acid hydrolysis of the In–O bond in the In2O3 cluster model In(OH)F(H2O)-OIn(OH)2(H2O) by aqueous H3O⁺ (reactants plus 3 explicit H2O, etchant conc. 1 M, hydrolysis route) was studied in ωB97M-V/C-PCM//B3LYP-D4 (remark: this method missed its lab check; includes the metal's uptake of water; the metal may hold too few waters; forms with a further bridge, which can be much lower, were left out), where its reactant-complex free energy at 25 °C, referenced to the free reactants equals -95.3 kJ/mol, its activation free energy ΔG‡ for breaking the In-O bond at 25 °C (referenced to infinitely separated reactants) equals -24.4 kJ/mol and its Gibbs energy ΔG of the post-reactive complex relative to the reactants at infinite separation (25 °C) equals -39.3 kJ/mol.
the oxidation of the Si–Ge bond in the SiGe cluster model Si(GeH3)(OH)2-GeH3 by H2O2 in aqueous solution (explicit solvation by 3 extra waters, 1 molar etchant, oxidation in more than one elementary step) was studied in LC-ωPBE-D3(BJ)/SMD//B3LYP-D4 (remark: this method missed its lab check), where its reactant-complex free energy at 25 °C, referenced to the free reactants equals 22.7 kJ/mol, its free energy of TS1 (Si–O formation with H transfer) relative to the isolated reactants at 25 °C equals 71.6 kJ/mol, its free energy ΔG of the reaction intermediate referenced to infinitely separated reactants (adduct, 25 °C) equals 72.9 kJ/mol, its Gibbs energy of the second transition state relative to the separated reactants (Ge-O forms, Si-Ge breaks, O-O breaks and 2 H transfers, 25 °C) equals 121.7 kJ/mol and its Gibbs energy ΔG of the post-reactive complex relative to the reactants at infinite separation (25 °C) equals -448.5 kJ/mol.
Within PBE0-D3(BJ)/SMD//B3LYP-D4, the aqueous cleavage of the Si-F bond of Si(OSiH3)(OH)2-F (a cluster model of fluorinated SiO2) by acid hydrolysis with H3O⁺ (3 extra explicit H2O, [etchant] = 1 M, associative pathway) (remark: this method missed its lab check; probably too high, as the hydronium must stay beside the bond) is found to have a reactant-complex free energy at 25 °C, referenced to the free reactants of 27.1 kJ/mol, a Gibbs free energy of the first transition state (Si-O bond formation) relative to the separated reactants at 25 °C of 68.4 kJ/mol, a Gibbs free energy of the first intermediate (adduct) relative to the separated reactants at 25 °C of 61.5 kJ/mol, a free energy of the hydrogen-transfer transition state TS2 with respect to the isolated reactants at 25 °C of 82.3 kJ/mol, a ΔG(separated reactants → adduct Int2) at 25 °C of 78.3 kJ/mol and a relative Gibbs energy of TS3 (Si-F scission and H transfer, 25 °C, separated reactants = 0) of 100.9 kJ/mol.
Within PBE0-D3(BJ)/SMD//B3LYP-D4, the aqueous cleavage of the Si-O bond of Si(OSi(OH)3)(OH)2-OSi(OH)3 (a cluster model of SiO2) by HF2⁻ (3 extra explicit H2O, [etchant] = 1 M, associative pathway) (remark: this method missed its lab check) is found to have a reactant-complex free energy at 25 °C, referenced to the free reactants of -18.5 kJ/mol, a free energy of TS1 (Si–F formation with H transfer) relative to the isolated reactants at 25 °C of 29.6 kJ/mol, a Gibbs free energy of the first intermediate (adduct) relative to the separated reactants at 25 °C of 18.0 kJ/mol, a ΔG(separated reactants → adduct Int2) at 25 °C of 24.9 kJ/mol, a free energy of the third transition state (Si-O bond breaking) with respect to the isolated reactants at 25 °C of 30.6 kJ/mol and a Gibbs energy ΔG of the post-reactive complex relative to the reactants at infinite separation (25 °C) of -15.6 kJ/mol.
the aqueous cleavage of the Si-Si bond of SiF2-Si on an edge of a ten-atom cage cut from silicon and capped with H, as on a (100) face (a cluster model of silicon) by F⁻ (3 further explicit waters, etchant at 1 mol/L, associative path) was studied in r2SCAN-D4/SMD//B3LYP-D4 (remark: this method missed its lab check), where its reactant-complex free energy at 25 °C, referenced to the free reactants equals 31.8 kJ/mol, its Gibbs free energy of the first intermediate (adduct) relative to the separated reactants at 25 °C equals -5.7 kJ/mol, its Gibbs energy of the second transition state relative to the separated reactants (Si-O forms and Si-Si breaks, 25 °C) equals 38.9 kJ/mol, its G(INT2) − G(separated reactants) at 25 °C (bond broken, new group on the center) equals 17.9 kJ/mol, its TS3 free energy referenced to the free reactants (H transfer, 25 °C) equals 13.4 kJ/mol and its Gibbs energy ΔG of the post-reactive complex relative to the reactants at infinite separation (25 °C) equals -99.4 kJ/mol.
the cleavage of the Si–Ge bond by HF in water for the SiH2F-GeH3 cluster model of SiGe (3 extra explicit H2O, [etchant] = 1 M, associative pathway) was studied in DLPNO-CCSD(T)/CBS//B3LYP-D4 plus ωB97M-V/SMD solvation (remark: this method missed its lab check), where its reactant-complex free energy at 25 °C, referenced to the free reactants equals 31.5 kJ/mol, its free energy of TS1 (Si–F formation with H transfer) relative to the isolated reactants at 25 °C equals 42.4 kJ/mol, its Gibbs free energy of the first intermediate (adduct) relative to the separated reactants at 25 °C equals 38.0 kJ/mol, its ΔG_TS2 relative to the free reactants (Si-Ge breaking, T = 25 °C) equals 78.1 kJ/mol, its G(INT2) − G(separated reactants) at 25 °C (bond broken, new group on the center) equals 56.1 kJ/mol and its ΔG(TS3, 2 H transfers) vs. separated reactants at 25 °C equals 67.8 kJ/mol.
Within DLPNO-CCSD(T)/CBS//B3LYP-D4 plus ωB97M-V/SMD solvation, the aqueous cleavage of the Si-O bond of Si(OH)2-O in the ring Si(OH)2O(SiH2O) (a cluster model of strained SiO2) by HF with H3O⁺ (3 further explicit waters, etchant at 1 mol/L, its parts already together, associative path) (remark: this method missed its lab check) is found to have a reactant-complex free energy at 25 °C, referenced to the free reactants of 29.0 kJ/mol, a ΔG‡(TS1) relative to separated reactants (Si–F formation + 2 H transfers, 25 °C) of 42.4 kJ/mol, a free energy ΔG of the reaction intermediate referenced to infinitely separated reactants (adduct, 25 °C) of -10.4 kJ/mol and a Gibbs energy ΔG of the post-reactive complex relative to the reactants at infinite separation (25 °C) of -103.0 kJ/mol.
the Ti-O cleavage reaction in the wet etch of Ti silicate by aqueous HF2⁻ (model cluster Ti(OH)3-OSi(OH)3) (1 M etchant, 3 more waters treated explicitly, bond from the metal to the incoming group forms first) was studied in LC-ωPBE-D3(BJ)/SMD//B3LYP-D4 (remark: this method missed its lab check; includes the metal's uptake of water; the metal may hold too few waters; forms with a further bridge, which can be much lower, were left out), where its reactant-complex free energy at 25 °C, referenced to the free reactants equals -2.9 kJ/mol, its Gibbs free energy of the first transition state (Ti-F bond formation) relative to the separated reactants at 25 °C equals 14.1 kJ/mol, its relative free energy ΔG of IM1 at 25 °C (bond still intact, new ligand other than water at the metal centre, separated reactants taken as zero) equals -29.5 kJ/mol, its Gibbs free energy of TS2 (Ti–F bond formation) relative to the separated reactants at 25 °C equals -9.5 kJ/mol, its ΔG of the second intermediate vs. separated reactants (bond intact, new ligand other than H2O on the metal, 25 °C) equals -50.7 kJ/mol and its ΔG(TS3, 2 H transfers) vs. separated reactants at 25 °C equals -1.3 kJ/mol.
Within ωB97M-V/C-PCM//B3LYP-D4, the aqueous cleavage of the Ge-Te bond of GeH2(OH)-TeGeH3 (a cluster model of GeTe) by HF (3 further explicit waters, etchant at 1 mol/L, associative path) (remark: this method missed its lab check) is found to have a reactant-complex free energy at 25 °C, referenced to the free reactants of 24.2 kJ/mol, a ΔG‡(TS1) relative to separated reactants (Ge–F formation + 2 H transfers, 25 °C) of 60.5 kJ/mol, a free energy ΔG of the reaction intermediate referenced to infinitely separated reactants (adduct, 25 °C) of 56.5 kJ/mol, a ΔG_TS2 relative to the free reactants (Ge-Te breaking, T = 25 °C) of 75.0 kJ/mol and a Gibbs energy ΔG of the post-reactive complex relative to the reactants at infinite separation (25 °C) of 62.1 kJ/mol.
acid hydrolysis of the Si–N bond in the silicon nitride cluster model Si(NH2)3-N(SiH3)2 by H3O⁺ in aqueous solution (3 extra explicit H2O, [etchant] = 1 M, associative pathway) was studied in r2SCAN-D4/SMD//B3LYP-D4 (remark: this method missed its lab check), where its reactant-complex free energy at 25 °C, referenced to the free reactants equals -21.4 kJ/mol, its Gibbs free energy of the first transition state (Si-O bond formation) relative to the separated reactants at 25 °C equals -3.6 kJ/mol, its Gibbs free energy of the first intermediate (adduct) relative to the separated reactants at 25 °C equals -22.6 kJ/mol, its G_rel of the 2nd TS (3 H transfers, T = 25 °C, zero at isolated reactants) equals -10.3 kJ/mol, its ΔG(separated reactants → adduct Int2) at 25 °C equals -79.9 kJ/mol and its Gibbs free energy of the third transition state (Si–O bond formation with 2 H transfers) relative to the separated reactants at 25 °C equals -21.4 kJ/mol.
the oxidation of the Ge-Ge bond in the SiGe cluster model GeH(SiH3)2-GeH3 by aqueous H2O2 (3 additional explicit water molecules, 1 M etchant, single-step oxidation) was studied in r2SCAN-D4/SMD//B3LYP-D4 (remark: this method missed its lab check), where its reactant-complex free energy at 25 °C, referenced to the free reactants equals 29.2 kJ/mol, its Gibbs energy of the transition state relative to the separated reactants (2 Ge-O bonds form, Ge-Ge breaks, O-O breaks and 4 H transfers, 25 °C) equals 115.7 kJ/mol and its Gibbs energy ΔG of the post-reactive complex relative to the reactants at infinite separation (25 °C) equals -310.6 kJ/mol.
Within ωB97M-V/C-PCM//B3LYP-D4, the Si(GeH3)2F-H + CH3CO3H reaction in water (Si-H bond oxidation, SiGe cluster model) (explicit solvation by 3 extra waters, 1 molar etchant, oxidation in more than one elementary step) (remark: this method missed its lab check) is found to have a reactant-complex free energy at 25 °C, referenced to the free reactants of 29.0 kJ/mol, a ΔG‡(TS1) relative to separated reactants (Si–O formation + 2 H transfers, 25 °C) of 49.8 kJ/mol, a free energy ΔG of the reaction intermediate referenced to infinitely separated reactants (adduct, 25 °C) of 52.0 kJ/mol, a Gibbs free energy of TS2 (H–O formation, Si–H and O–O cleavage, H transfer) relative to the separated reactants at 25 °C of 97.0 kJ/mol and a Gibbs energy ΔG of the post-reactive complex relative to the reactants at infinite separation (25 °C) of -416.0 kJ/mol.
Within LC-ωPBE-D3(BJ)/SMD//B3LYP-D4, the aqueous cleavage of the Si-O bond of Si(CH2SiH3)(OH)2-OSiH3 (a cluster model of a low-k film or a silane's monolayer) by HF with H3O⁺ (with 3 extra water molecules treated explicitly, 1 mol L⁻¹ preassembled etchant, via an associative pathway) (remark: this method missed its lab check) is found to have a reactant-complex free energy at 25 °C, referenced to the free reactants of 18.5 kJ/mol, a ΔG‡(TS1) relative to separated reactants (Si–F formation + 3 H transfers, 25 °C) of 77.0 kJ/mol, a Gibbs free energy of the first intermediate (adduct) relative to the separated reactants at 25 °C of 34.1 kJ/mol, a ΔG(separated reactants → adduct Int2) at 25 °C of 29.2 kJ/mol, a TS3 free energy referenced to the free reactants (H transfer, 25 °C) of 49.3 kJ/mol and a ΔG(INT3, adduct) vs. separated reactants at 25 °C of 44.9 kJ/mol.
Within ωB97M-V/C-PCM//B3LYP-D4, the H3PO4-aided aqueous reaction of water with the SiCN model cluster Si(CH3)(OH)2-NHSiH3 that breaks the Si–N bond (3 extra explicit H2O, [etchant] = 1 M, associative pathway) (remark: this method missed its lab check) is found to have a reactant-complex free energy at 25 °C, referenced to the free reactants of 17.3 kJ/mol, a Gibbs free energy of the first transition state (Si-O bond formation) relative to the separated reactants at 25 °C of 48.7 kJ/mol, a free energy ΔG of the reaction intermediate referenced to infinitely separated reactants (adduct, 25 °C) of 40.1 kJ/mol, a relative Gibbs energy of TS2 (Si-N cleavage and H transfer, 25 °C, separated reactants = 0) of 32.8 kJ/mol and a Gibbs energy ΔG of the post-reactive complex relative to the reactants at infinite separation (25 °C) of -13.1 kJ/mol.
silicon–hydrogen bond cleavage by the HF2⁻ ion in water for silicon modeled as a Si(SiH3)F2-H cluster (3 extra explicit H2O, [etchant] = 1 M, associative pathway) was studied in DLPNO-CCSD(T)/CBS//B3LYP-D4 plus ωB97M-V/SMD solvation (remark: this method missed its lab check), where its reactant-complex free energy at 25 °C, referenced to the free reactants equals 18.6 kJ/mol, its Gibbs free energy of the first transition state (Si-F bond formation) relative to the separated reactants at 25 °C equals 19.1 kJ/mol, its Gibbs free energy of the first intermediate (adduct) relative to the separated reactants at 25 °C equals -1.0 kJ/mol, its Gibbs free energy of TS2 (Si–F bond formation with H transfer) relative to the separated reactants at 25 °C equals 41.8 kJ/mol, its ΔG(separated reactants → adduct Int2) at 25 °C equals 40.1 kJ/mol and its Gibbs energy of the third transition state relative to the separated reactants (Si-H breaks and H transfer, 25 °C) equals 43.2 kJ/mol.
Within PBE0-D3(BJ)/SMD//B3LYP-D4, the aqueous cleavage of the Si-O bond of Si(OH)3-OSiH3 (a cluster model of SiO2) by water (helped by NH4⁺) (3 further explicit waters, etchant at 1 mol/L, associative path) (remark: this method missed its lab check) is found to have a reactant-complex free energy at 25 °C, referenced to the free reactants of 13.2 kJ/mol, a Gibbs free energy of the first intermediate (adduct) relative to the separated reactants at 25 °C of 80.5 kJ/mol, a ΔG(separated reactants → adduct Int2) at 25 °C of 80.9 kJ/mol and a Gibbs energy ΔG of the post-reactive complex relative to the reactants at infinite separation (25 °C) of 29.6 kJ/mol.
the aqueous cleavage of the Si-O bond of Si(OSiH3)2(CH3)-OSiH3 (a cluster model of a low-k organosilicate) by water (helped by NH4⁺) (3 further explicit waters, etchant at 1 mol/L, associative path) was studied in ωB97M-V/SMD//B3LYP-D4 (remark: this method missed its lab check), where its reactant-complex free energy at 25 °C, referenced to the free reactants equals 34.6 kJ/mol, its ΔG‡(TS1) relative to separated reactants (Si–O formation + 2 H transfers, 25 °C) equals 119.9 kJ/mol, its free energy ΔG of the reaction intermediate referenced to infinitely separated reactants (adduct, 25 °C) equals 105.6 kJ/mol and its Gibbs energy ΔG of the post-reactive complex relative to the reactants at infinite separation (25 °C) equals 40.7 kJ/mol.
Within ωB97M-V/SMD//B3LYP-D4, the cleavage of the Mo–O bond by HF in water for the MoO2(OH)-OMoO2OH cluster model of MoO3 (1 M etchant, 3 more waters treated explicitly, bond from the metal to the incoming group forms first) (remark: this method missed its lab check; includes the metal's uptake of water; the metal may hold too few waters; forms with a further bridge, which can be much lower, were left out) is found to have a reactant-complex free energy at 25 °C, referenced to the free reactants of 24.1 kJ/mol, a free energy of TS1 (Mo–F formation with H transfer) relative to the isolated reactants at 25 °C of 31.0 kJ/mol, a Gibbs free energy of the intermediate (bond intact, new non-water ligand on the metal) relative to the separated reactants at 25 °C of -25.1 kJ/mol, a ΔG_TS2 relative to the free reactants (Mo-O breaking, T = 25 °C) of 41.9 kJ/mol and a Gibbs energy ΔG of the post-reactive complex relative to the reactants at infinite separation (25 °C) of 25.4 kJ/mol.
the aqueous cleavage of the Si-Si bond of Si(OH)-Si at a corner of a ten-atom cage cut from silicon and capped with H, as on a (111) face (a cluster model of silicon) by HF (3 extra explicit H2O, [etchant] = 1 M, associative pathway) was studied in PBE0-D3(BJ)/SMD//B3LYP-D4 (remark: this method missed its lab check), where its reactant-complex free energy at 25 °C, referenced to the free reactants equals 14.5 kJ/mol, its Gibbs free energy of the first intermediate (adduct) relative to the separated reactants at 25 °C equals 63.0 kJ/mol, its G(INT2) − G(separated reactants) at 25 °C (bond broken, new group on the center) equals 85.6 kJ/mol, its ΔG(TS3, 2 H transfers) vs. separated reactants at 25 °C equals 82.4 kJ/mol and its Gibbs energy ΔG of the post-reactive complex relative to the reactants at infinite separation (25 °C) equals -44.1 kJ/mol.
the cleavage of the Ge–Si bond by aqueous HF2⁻ in the GeH2(OH)-SiH3 cluster model of SiGe (adduct-free direct pathway, 1 M etchant, 3 added explicit waters) was studied in ωB97M-V/SMD//B3LYP-D4 (remark: this method missed its lab check), where its reactant-complex free energy at 25 °C, referenced to the free reactants equals 24.8 kJ/mol, its Gibbs free energy of the first transition state (Ge-F bond formation and Ge-Si bond cleavage) relative to the separated reactants at 25 °C equals 144.8 kJ/mol, its Gibbs free energy of the intermediate (bond cleaved, new group on the central atom) relative to the separated reactants at 25 °C equals 137.6 kJ/mol, its G_rel of the 2nd TS (2 H transfers, T = 25 °C, zero at isolated reactants) equals 143.7 kJ/mol and its Gibbs energy ΔG of the post-reactive complex relative to the reactants at infinite separation (25 °C) equals -17.4 kJ/mol.
the aqueous cleavage of the Si-O bond of Si(OH)-O at a corner of the cage Si4O6, whose other corners bear H (a cluster model of SiO2) by HF (3 extra explicit H2O, [etchant] = 1 M, associative pathway) was studied in PBE0-D3(BJ)/SMD//B3LYP-D4 (remark: this method missed its lab check), where its reactant-complex free energy at 25 °C, referenced to the free reactants equals 18.6 kJ/mol, its Gibbs free energy of the first transition state (Si-F bond formation) relative to the separated reactants at 25 °C equals 44.6 kJ/mol, its free energy ΔG of the reaction intermediate referenced to infinitely separated reactants (adduct, 25 °C) equals 26.6 kJ/mol and its Gibbs energy ΔG of the post-reactive complex relative to the reactants at infinite separation (25 °C) equals -64.7 kJ/mol.
Within ωB97M-V/SMD//B3LYP-D4, the aqueous oxidation of the Si-Si bond of SiHF-Si on an edge of a ten-atom cage cut from silicon and capped with H, as on a (100) face (a cluster model of silicon) by H2O2 (3 further explicit waters, etchant at 1 mol/L, multistep oxidation) (remark: this method missed its lab check) is found to have a reactant-complex free energy at 25 °C, referenced to the free reactants of 24.0 kJ/mol, a free energy ΔG of the reaction intermediate referenced to infinitely separated reactants (adduct, 25 °C) of 41.9 kJ/mol, a Gibbs energy at 25 °C of the 2nd TS (forming bond Si–O, breaking bonds Si–Si and O–O, 2 hydrogen transfers) minus that of the separated reactants of 87.9 kJ/mol and a Gibbs energy ΔG of the post-reactive complex relative to the reactants at infinite separation (25 °C) of -474.8 kJ/mol.
Within ωB97M-V/C-PCM//B3LYP-D4, the aqueous cleavage of the Si-Si bond of Si(SiH3)(OH)2-SiH3 (a cluster model of silicon) by HF with acetic acid (3 further explicit waters, etchant at 1 mol/L, its parts already together, associative path) (remark: this method missed its lab check) is found to have a reactant-complex free energy at 25 °C, referenced to the free reactants of 22.6 kJ/mol, a Gibbs free energy of the first transition state (Si-F bond formation) relative to the separated reactants at 25 °C of 50.6 kJ/mol, a free energy ΔG of the reaction intermediate referenced to infinitely separated reactants (adduct, 25 °C) of 43.3 kJ/mol, a free energy of the second transition state (Si–Si bond breaking, 2 hydrogen transfers) with respect to the isolated reactants at 25 °C of 80.4 kJ/mol and a Gibbs energy ΔG of the post-reactive complex relative to the reactants at infinite separation (25 °C) of -116.7 kJ/mol.
Si-Si bond oxidation by peracetic acid in water (Si cluster model SiH2(OH)-SiH2SiH3) (explicit solvation by 3 extra waters, 1 molar etchant, oxidation in more than one elementary step) was studied in PBE0-D3(BJ)/SMD//B3LYP-D4 (remark: this method missed its lab check), where its reactant-complex free energy at 25 °C, referenced to the free reactants equals 15.8 kJ/mol, its ΔG‡(TS1) relative to separated reactants (Si–O formation + 3 H transfers, 25 °C) equals 68.8 kJ/mol, its free energy ΔG of the reaction intermediate referenced to infinitely separated reactants (adduct, 25 °C) equals 67.6 kJ/mol, its relative free energy ΔG of transition state 2 (Si–O formation with rupture of Si–Si and O–O) at 25 °C with the separated reactants taken as zero equals 75.4 kJ/mol and its Gibbs energy ΔG of the post-reactive complex relative to the reactants at infinite separation (25 °C) equals -488.4 kJ/mol.